First-principles data

| Compound | Space group | System | Functional | Remark | Surface energy [J/m2] |
|---|---|---|---|---|---|
| Ti2Ni3Be | #194 | (11-23) facet | r2SCAN | - | 2.4 |
| FePd7 | #139 | (114) facet | r2SCAN | - | 1.6 |
| Sc3Tc | P63/mmc | (21-32) surface | r2SCAN | perhaps lowered by a distortion | 1.2 |
| Al2SeS2 | #9 | (201) facet | r2SCAN | - | 0.5 |